According to DFT-r2SCAN, the lithium–oxygen complex (Li(i)–O(i)) in diamond cubic Si (charge +1, Cs symmetry, local vibrational mode: the highest of 4) has a mode frequency (harmonic) of 1039 cm^-1, an ω_harm (64-site cell, 1 k-point) of 1056 cm^-1 and an ω_harm (¹⁶O→¹⁸O at defect O) of 991 cm^-1. At the DFT-r2SCAN level, an O atom (bonded to 3 Ga; 2.83 Å from the defect) at an O vacancy holding one H (charge +1; as H on metal; the missing O was bonded to 2 Ga and 1 Zn; nearest metals Ga at 1.9 Å, Zn at 2.4 Å, Ga at 2.9 Å, Ga at 3.0 Å and In at 3.5 Å) in a-InGaZnO4 (remark: such values missed their lab check; a learned potential made the glass) shows a NQCC C_Q for ¹⁷O of 4.65 MHz and an electric field gradient asymmetry parameter of 0.76. At the DFT-r2SCAN level, Ru (Fm-3m) (in tension along [111], other stresses relaxed) (remark: past the first instability in r2SCAN) shows a tensile Cauchy stress σ at a strain of 20% of 52.0 GPa, a tensile Cauchy stress σ at a strain of 22.5% of 51.0 GPa and a tensile Cauchy stress σ at a strain of 25% of 49.3 GPa. According to ωB97M-V//r²SCAN+rVV10, the reaction O-H* + Ru(dmbd)(CO)3 → O-Ru(CO)3(dmbd·H)* (Ru(dmbd)(CO)3 = tricarbonyl(2,3-dimethylbutadiene)ruthenium) at a full inhibitor layer of bis(dimethylamino)dimethylsilane (bound by SiMe2(NMe2)2 + H* → SiC4H12N* + C2H7N; 2.1 per nm²) on amorphous SiO2 film surface with an areal OH density of 4.1/nm² (supercell area of 1.45 nm²) (remark: not checked against measurements; one patch of a glass that a learned potential made; the slab has a lower form) has a transition-state energy relative to the separated reactants of 1.91 eV, an activation barrier relative to the adsorbed state of 2.72 eV and a ΔE_r for forming the adsorbed products from the non-interacting reactants of 0.33 eV.